According to r2SCAN ΔSCF on r2SCAN+rVV10 geometries, a surface Ta atom (bonded to 3 N, and to O and 2 C of the adsorbate; 0.1 Å above the adsorbate-free surface's top heavy atom) beside reacted Mo(CO)6 (split into C5MoO5 (on Ta) and CO (on Ta)) on bare θ-TaN(0001), ending in Ta (θ = 1.12 nm⁻²) (remark: its lab check passed, but had no case like this; the surface is metastable, as it has a lower form; other products may be lower) has a Ta 4f7/2 BE shift from the substrate signal of 0.02 eV, a Ta 4f7/2 BE shift from the substrate line (initial-state part only) of 0.36 eV and a Ta 4f7/2 core-level shift from the substrate line (final-state part only) of -0.34 eV.
At the r2SCAN+rVV10 on r2SCAN geometries level, Rh interstitial in a-SrTiO3 (lowest-energy site per supercell, averaged over supercells) (remark: not checked against measurements; a learned potential made the glass) shows a (3+/2+) level relative to the valence band maximum of 1.25 eV, a (2+/+) level relative to the valence band maximum of 1.51 eV and a (+/-) level relative to the valence band maximum of 2.72 eV.
According to DD-RSH-CAM, H(i) in zeta-Nb2O5 (remark: a lower state may be missing; not checked against measurements) has a (+/0) level's depth below the conduction band minimum of 0.74 eV and a (0/-) level's depth below the conduction band minimum of 0.19 eV.
According to r2SCAN, Co substituting for Si at the Σ5 (310)[001] symmetric tilt grain boundary in fluorite NiSi2 (substituting for Si 1.2 Å from the boundary plane, one solute atom per 0.92 nm²) (remark: not checked against measurements) has an E_seg relative to a substitutional site in bulk NiSi2 (negative if bound) of 0.10 eV.
According to PBEsol, nonpolar orthorhombic Pbcn Hf0.5Zr0.5O2 co-doped with 6.25% Al on the cation sublattice and 3.12% Cl on the anion sublattice (zero external stress, random alloy modelled by one Hf15Zr15Al2O62Cl2 SQS) (remark: not checked against measurements) has a minimum pseudocubic lattice parameter of 4.983 Å, a bpc (apc ≤ bpc ≤ cpc) of 5.163 Å and a largest of the three pseudocubic cell lengths of 5.620 Å.
At the ωB97M-V/C-PCM//B3LYP-D4 level, the aqueous oxidation of the Si-Si bond of SiHF-Si on an edge of a ten-atom cage cut from silicon and capped with H, as on a (100) face (a cluster model of silicon) by peracetic acid with HF (3 further explicit waters, etchant at 1 mol/L, its parts already together, an alternative to the lowest path found, one-step oxidation) (remark: this method missed its lab check) shows a Gibbs free energy of activation ΔG‡ at 25 °C for the greatest climb from the reactants or any previously reached minimum of 91.5 kJ/mol.
According to harmonic transition-state theory on r2SCAN+rVV10//rev-vdW-DF2, the reaction Ti(CH2)(CH3)Cp2* → Ti(CH3)Cp2* + CH2* on Si/Ti-terminated C54-TiSi2(131) (axes a < b < c) (remark: the same calculation in rev-vdW-DF2 missed its lab check on barriers; an adsorbate's ring lies on the surface, and has nearly left its metal; a lower path, on which other bonds change too, may exist) has a log₁₀ of the forward rate constant kf (s⁻¹) at 200 °C of 0.1, a log₁₀ of the forward rate constant kf (s⁻¹) at 300 °C of 2.2, a log₁₀ of the forward rate constant kf (s⁻¹) at 400 °C of 3.8 and a log10(k_rev/s⁻¹) at 300 °C, per site at unit coverages of -8.0.
According to DD-PBE0 on r2SCAN geometries, an added iridium atom in amorphous SiO2 with OH/Si = 1/6 (EF at midgap) (remark: not checked against measurements; the glass is a bond-switching model) has an energetically favored charge state of 0.00 e.
At the PBEsol on HSE06 geometries level, a nearest-neighbor Al(Hf)–Ta(Hf) pair in HfO2 (Pca21, No. 29) (charge +1, spin 1/2, about C1 symmetry, nucleus: O with 1 Al at 1.96 Å and 2 Hf at 2.04 to 2.17 Å, 2.4 Å from the atom with the most spin) (remark: the electron may be partly the host's own) shows a ¹⁷O hyperfine coupling (Axx + Ayy + Azz)/3 of -21.7 MHz, a ¹⁷O anisotropic hfi parameter (A∥ − a)/2 of -33.7 MHz, an e²qQ/h for ¹⁷O of -2.53 MHz and a spin density integrated over the atom's Voronoi cell of 0.216 electrons.
At the r2SCAN on HSE06 geometries level, Y(Ge) in rutile GeO2 (P42/mnm, No. 136) (charge +1, spin 1, about C2v symmetry, nucleus: O with 2 Ge at 1.82 Å and 1 Y at 2.11 Å, 2.88 Å from the atom with the most spin, mean of 2 alike) (remark: the sign means little, as η is near 1) shows an e²qQ/h for ¹⁷O of -5.80 MHz.
According to harmonic transition-state theory on RPBE//rev-vdW-DF2, CH3OH* dissociation into CH3O* + H* on the Mo(321) surface at an acac coverage of 1.8 nm⁻² (1.67 nm² cell, acac: acetylacetonate) (remark: the layer has a lower arrangement that the search missed) has a log₁₀ of the forward rate constant kf (s⁻¹) at 200 °C of 3.6, a log₁₀ of the forward rate constant kf (s⁻¹) at 300 °C of 5.2, a log₁₀ of the forward rate constant kf (s⁻¹) at 400 °C of 6.4 and a log10(k_rev/s⁻¹) at 300 °C, per site at unit coverages of -7.0.
At the HISS level, a gallium dangling bond back-bonded to three N atoms with an S atom added, near the interface of SiO2 on the polar faces of GaN (0.7 Å deep in GaN, interface 1, Ga-face (0001) GaN/SiO2) (remark: one site in one model; a metastable level in HSE06; a lower structure may be missing; the passivant doesn't stay bonded at the defect; the defect moves or rebonds away from this site; its rebonding leaves an atom further out short of a bond; its depth differs with its charge; the same calculation in HSE06 missed its lab check) shows an ε(+5/+4) − E_VBM, GaN of 2.60 eV.
According to HSE06, Zn on Hf's site near the interface of amorphous HfO2 on amorphous InGa3Zn2O8 (1.3 Å into the amorphous HfO2 from interface 2, at a site bonded to 6 O) (remark: one site in one model; shallow levels aren't counted) has a stable charge state at the a-InGa3Zn2O8 VBM of 2 e and a q(EF = E_CBM), a-InGa3Zn2O8 of -2 e.
According to DD-r2SCAN + one-dimensional multiphonon theory with HSE06 coupling, Ir on In's site in bixbyite In2O3 (Ia-3) (on the In site with 6 O neighbours at a mean 2.18 Å, net spin 2 μB at charge +2 and 1 μB at charge +1) (remark: from an extrapolated curve; other routes probably dominate; such values missed their lab check badly, and real capture can be far faster) has an electron-capture cross section of the +2 charge state at 300 K, direct multiphonon process of 1.2e-17 cm².
According to r2SCAN with half a core hole, an O atom (neighbours Ga at 1.83 Å (which has 4 O), Ga at 1.93 Å (4 O), Ga at 2.11 Å (5 O); 1.51 Å from the defect) at an O vacancy (charge +2; the missing O was bonded to 3 Ga; nearest metals Ga at 1.9 Å, Ga at 1.9 Å, Ga at 2.1 Å, Ga at 3.2 Å and Zn at 3.5 Å) in amorphous Ga-Zn oxide (Ga:Zn = 2:1) (remark: such values missed their lab check; a learned potential made the glass; includes a lasting rearrangement of the glass) has an O K-edge XAS onset shift vs. the same atom in the defect-free structure of 0.08 eV and an O K-edge XAS spectral centroid relative to that of the same atom in the absence of the defect of -0.98 eV.
At the HSE06-D3(BJ)//r2SCAN+rVV10 with a ωB97M-V cluster correction level, the etch step (*O)3Si(CH3) + HF(g) + NH3(g) → (*O)2SiF(CH3) + *OH + NH3(g) (HF breaking the Si-O back bond, with NH3 as the proton's relay) on α-cristobalite SiO2(101) with a surface Si-CH3 density of 4.9 nm⁻² (1.63 nm² surface cell) (remark: r2SCAN+rVV10 missed its lab check on barriers; the saddle may be that of another motion) shows a reaction barrier measured from the adsorbed initial state of 1.18 eV, an E(TS) − E(separated reactants) of 0.28 eV, an E(TS) − E(adsorbed products) of 0.37 eV and an effective barrier (largest energy rise from an earlier to a later state along the pathway, including desorption) of 1.18 eV.